First-principles data

PW6B95-D3(BJ)//ωB97X-D3(BJ) predicts that the gas-phase formation of MoO$_{2}$ClI and TiCl$_{3}$I from MoO$_{2}$I$_{2}$ and TiCl$_{4}$ via ligand exchange (remark: not checked against measurements) has a reaction enthalpy at 298 K of 11.5 kJ/mol.
HISS gives the C$_\text{O}$ defect in hexagonal lanthanum oxide (space group P$\bar{3}$m1) (spin state with total moment 0 μB for defect charge +6 and 1 μB for defect charge +5, metastable form of the defect at charge +5) (remark: it has rearranged away from the named sites; one charge is never the lowest (negative U); an unsure charge correction; such values missed their lab check) a vertical emission energy if radiative (electron capture at charge +6) of 1.03 eV and a vertical photoionization energy (electron release from charge +5) of 3.47 eV.
ωB97M-V//ωB97X-D3(BJ) gives gaseous MnCp(CO)(CNMe)⁺ (sextet, cation of: carbonyl(cyclopentadienyl)(methyl isocyanide)manganese) (remark: a ground state's spin is unsure) an electronic energy of the quartet relative to the sextet of 0.00 eV.
DD-PBE0 on HSE06 geometries predicts that W on Si's site in zinc-blende SiGe (space group F-43m) (an ordered alloy, charge 0, spin 1, about Td symmetry, nucleus: Si with 4 Ge at 2.40 Å, 3.95 Å from the atom with the most spin, mean of 12 alike) (remark: the isotropic part lacks core polarization) has an isotropic ²⁹Si hyperfine coupling a of -18.9 MHz and an axial ²⁹Si hyperfine coupling b (A∥ = a + 2b) of -1.06 MHz.
TASK on r²SCAN+rVV10 geometries predicts that Os-substituted 2H-MoTe$_{2}$ (P63/mmc, 4.17% of Mo replaced, N_Os = 5.4×10²⁰ cm⁻³) (bulk layered host, neutral dopants in periodic supercell geometry, lattice held at undoped r2SCAN+rVV10 values, site sym. mm2, w/o SOC) (remark: not checked against measurements) has a shift on doping of the fourth-lowest level into which the conduction band edge splits of 0.127 eV and a spectral weight of the fourth-lowest level into which the conduction band edge splits of 24 %.
r²SCAN molecular dynamics predicts that a PKA on the N sublattice of gallium nitride (space group P6$_{3}$mc) (wurtzite-type, 192-atom supercell at 0 K, one trajectory, recoil atom 4-fold coordinated by Ga, launched with 15.7 eV along [0.45 -1 0.55 0.56], 32° from head-on with a bonding partner, Ga atom 1.6 Å along the launch line and 1.0 Å off it) has a distance of the struck atom from its site (at 26.14 fs) of 1.90 Å, a distance of the struck atom from its site (at 39.17 fs) of 2.14 Å, a distance of the struck atom from its site (at 59.54 fs) of 2.20 Å, a distance of the struck atom from its site (at 87.34 fs) of 1.97 Å, a distance of the struck atom from its site (at 131.26 fs) of 2.30 Å and a distance of the struck atom from its site (at 197.24 fs) of 2.19 Å.
r²SCAN+rVV10 gives a perovskite superlattice with BaTiO$_{3}$ and BaSnO$_{3}$ layered parallel to the (001) plane (alternating 1 and 1 cation layers, stress-free, Amm2 symmetry) (remark: not checked against measurements) a mean bond length of Ba of 2.875 Å, a shortest bond of Ba of 2.813 Å, an effective coordination number of Ba of 11.9, a largest displacement of Ba from its ideal site of 0.08 Å, a mean bond length of Ti of 1.931 Å and a shortest bond of Ti of 1.854 Å.
r²SCAN gives Cu replacing Ga at the As-core Frank partial of vacancy type in gallium arsenide (space group F$\bar{4}$3m) (Burgers vector b = 1/3⟨111⟩, dislocation line ∥ ⟨110⟩, stacking fault plane (111), most stable core found, defect spacing along the line 16.0 Å) (remark: not checked against measurements) a transition level above the bulk valence band (0/-2, at the core) of 0.65 eV, a transition level above the bulk valence band (+1/0, in the bulk) of 0.01 eV, a transition level above the bulk valence band (0/-1, in the bulk) of 0.12 eV and a transition level above the bulk valence band (-1/-2, in the bulk) of 0.40 eV.
r²SCAN on HSE06 geometries gives Sc on Zr's site next to a vacancy of O in monoclinic ZrO2 (space group P21/c) (charge 0, spin 1/2, on the O site with 3 Zr at a mean 2.09 Å, about C1 symmetry, nucleus: O with 3 Zr at 2.11 to 2.30 Å and 1 Sc at 2.22 Å, 4.44 Å from the atom with the most spin) (remark: in a test radical the isotropic part was over 25% off the all-electron value) an isotropic ¹⁷O hyperfine coupling a of -9.98 MHz and an axial ¹⁷O hyperfine coupling b (A∥ = a + 2b) of -3.87 MHz.
HSE predicts that H$_\text{i}$–V$_\text{W}$ in tungstenite (tungsten disulfide) (space group P6$_{3}$/mmc) (2H structure with measured lattice constants, Cs-symmetric defect in charge state 0) has a bond length H-S (at the defect) of 1.350 Å.
r²SCAN gives an H atom (of a hydroxyl; nearest O at 0.983 and 1.73 Å; its O has In at 2.15 Å (which has 5 O), In at 2.20 Å (6 O)) at an O vacancy holding two H (charge 0; as one H on metal and a hydroxyl; the missing O was bonded to 3 In; nearest metals In at 2.0 Å, In at 2.2 Å, In at 2.3 Å, Zn at 3.0 Å and In at 3.2 Å) in amorphous InGaZnO4 (remark: such values missed their lab check, which had only other elements; a learned potential made the glass; includes a lasting rearrangement of the glass) a quadrupole coupling C_Q of ²H of 0.230 MHz and a field-gradient asymmetry η of 0.06.
transition-state theory with Eckart tunneling on PW6B95-D3(BJ)//ωB97X-D3(BJ) gives the gas-phase abstraction Zr(N(CH$_{3}$)$_{2}$)4 + H → Zr(CH$_{3}$NCH$_{2}$)(N(CH$_{3}$)$_{2}$)3 + H$_{2}$ (remark: not checked against measurements) a log10 of the rate constant in cm³ molecule⁻¹ s⁻¹ (100 °C, high-pressure limit) of -10.5, a log10 of the rate constant in cm³ molecule⁻¹ s⁻¹ (200 °C, high-pressure limit) of -10.4, a log10 of the rate constant in cm³ molecule⁻¹ s⁻¹ (300 °C, high-pressure limit) of -10.3 and a log10 of the rate constant in cm³ molecule⁻¹ s⁻¹ (400 °C, high-pressure limit) of -10.2.
rev-vdW-DF2 predicts that the band of the bend of NH bonded to two Si (mixed with the torsion of NH2 bonded to Si; the lower in wavenumber of 2 such; one mode per cell) at the reacting site before the step N-H* + N-HfCl3* → (N)2HfCl2* + HCl (earlier: HfCl4 binds at N-H and loses Cl as HCl) on β-Si$_{3}$N$_{4}$(0001) with 6.0 NH$_{2}$/nm² and 6.0 NH/nm² (simulation cell of 1.5 nm²) (remark: not checked against measurements) has an infrared intensity (per cell, field normal to the surface) of 0.4 km/mol.
r²SCAN gives an O atom (bonded to 1 Ga and 2 Zn; 2.51 Å from the defect) at an O vacancy holding two H (charge 0; as two H on metals; the missing O was bonded to 2 Ga and 1 Zn; nearest metals Ga at 1.7 Å, Ga at 2.0 Å, Zn at 2.4 Å, Zn at 3.0 Å and Zn at 3.3 Å) in non-crystalline Ga-Zn oxide of metal composition Ga:Zn = 1:1 (remark: not checked against measurements; a learned potential made the glass; with the core hole its sign may differ) an initial-state O 1s binding-energy shift (relative to its element's mean in the defect-free film) of -0.45 eV and an initial-state O 1s binding-energy shift (relative to the same atom without the defect) of -0.14 eV.
r²SCAN+rVV10 gives the band of the symmetric Zr-C stretch of CH bonded to two C and Zr (mixed with the skeletal bend at Zr bonded to five C, two N and O; one mode per cell) at the reacting site after the step O-SiMe3* + ZrCp(NMe2)3 → O-Zr(C5H5)(NMe2)2* + SiMe3(NMe2) (earlier: SiMe3(NMe2) binds at O-H and loses NMe2 as HNMe2) on α-cristobalite SiO2(101) with 4.9 single silanols per nm² (1.6 nm² cell) (remark: the product may have lower forms; less sure, as it couples to atoms that were held) a share of the named motion in the band of 48 %.
PBEsol on rescaled r²SCAN geometries gives interstitial N paired with Cu substituting for Al in aluminum (space group Fm$\bar{3}$m) (108-site cell, d$_{pair}$ = 4.36 Å, 1 host neighbor in common, CN(N–Al) = 4) (remark: not checked against measurements; may not be converged with the k-mesh) a binding energy (positive if they attract) of -0.001 eV.
rev-vdW-DF2 predicts that RuCp2 adsorbed on bare WC(0001), ending in W (coverage 1.14 per nm², intact) (remark: partly dissociated, with a bond stretched by over 18%) has a shortest bond from adsorbate Ru to surface W of 2.54 Å.
DD-PBE0 on HSE06 geometries predicts that the W$_\text{Hf}$ defect in ordered Hf$_{0.5}$Zr$_{0.5}$O$_{2}$ (space group Pc) (polar orthorhombic phase, Hf and Zr in alternate (001) planes, charge -1, spin 3/2, about C1 symmetry, nucleus: O with 2 Zr at 2.11 to 2.24 Å, 1 W at 2.21 Å and 1 Hf at 2.24 Å, 2.21 Å from the atom with the most spin) has an isotropic ¹⁷O hyperfine coupling a of -3.86 MHz, an axial ¹⁷O hyperfine coupling b (A∥ = a + 2b) of 1.42 MHz, a quadrupole coupling eQVzz/h of ¹⁷O of -1.79 MHz and a net spin on the atom (in its Voronoi cell) of 0.073 electrons.
harmonic transition-state theory on RPBE//rev-vdW-DF2 gives the elementary step CH$_{3}$CHCH$_{2}$* + * → CH$_{3}$CHCH* + H* on NiAl(100) with Al termination a log10 of the forward rate constant in s⁻¹ (200 °C) of 1.1, a log10 of the forward rate constant in s⁻¹ (300 °C) of 3.3, a log10 of the forward rate constant in s⁻¹ (400 °C) of 4.8, a log10 of the backward rate constant in s⁻¹ (300 °C, per site at unit coverages) of 4.6 and a log10 of the reaction probability per collision from the gas (300 °C) of -5.7.
LAK with a full core hole on r²SCAN geometries gives an O atom (of a hydroxyl; neighbours Ga at 1.88 Å (which has 4 O), In at 2.15 Å (6 O); H at 0.975 Å; 0.98 Å from the defect) at interstitial H (charge +1; as a hydroxyl; nearest metals Ga at 2.4 Å, Ga at 2.6 Å, In at 2.7 Å, Ga at 2.8 Å and Ga at 3.0 Å) in a-In–Ga–Zn–O with cation ratio In:Ga:Zn = 2:3:1 (remark: such values missed their lab check; a learned potential made the glass) a shift of the onset of the O K-edge absorption (relative to the same atom without the defect) of 2.00 eV and a shift of the centroid of the O K-edge absorption (relative to the same atom without the defect) of 0.86 eV.
HSE06 on r²SCAN geometries gives interstitially incorporated Sc in amorphous Si$_{2}$N$_{2}$O (average of the lowest-energy sites of the cells) (remark: not checked against measurements; a learned potential made the glass; the guest binds to a flaw of the glass in some cells) a transition level above valence band (+3/+1) of 1.20 eV.
r²SCAN with a full core hole gives an O atom (neighbours Ga at 1.91 Å (which has 5 O), Zn at 2.03 Å (5 O), Zn at 2.06 Å (4 O), In at 2.11 Å (6 O)) in a-In–Ga–Zn–O with cation ratio In:Ga:Zn = 1:4:1 (no defects, quench #7, broadening = 1 eV, energy calibrated to expt. ZnO peak) (remark: such values missed their lab check; a learned potential made the glass) an onset of the O K-edge absorption (where the cross-section reaches 0.25 Mb) of 532.29 eV, a centroid of the O K-edge absorption (over 528 to 548 eV) of 538.68 eV and a peak energy of the O K-edge absorption (the only peak) of 537.1 eV.
HSE gives Sc on B's site next to a vacancy of B in BN (space group F-43m) (in the lowest form on its migration path) (remark: not checked against measurements) a relaxation volume (charge -3, Fermi level at the valence band top) of 15.8 Å³ and a relaxation volume (charge -3, Fermi level at the conduction band bottom) of 14.2 Å³.
ωB97M-V/SMD//B3LYP-D4 gives Si-O bond breaking by H2O, with assistance from NH$_{3}$, in the water-solvated Si(OSiH$_{3}$)(OH)F-OSiH$_{3}$ cluster model of SiO$_{2}$ (explicit solvation by 3 further H2O, 1 mol dm⁻³ etchant, by an associative mechanism) (remark: this method missed its lab check) a gas-phase electronic part of the Gibbs energy barrier at 25 °C of -10.8 kJ/mol, a continuum solvation part of the Gibbs energy barrier at 25 °C of -21.8 kJ/mol, a zero-point part of the Gibbs energy barrier at 25 °C of 16.9 kJ/mol, a thermal enthalpy part of the Gibbs energy barrier at 25 °C of -6.0 kJ/mol and an entropic (-TΔS) part of the Gibbs energy barrier at 25 °C of 69.8 kJ/mol.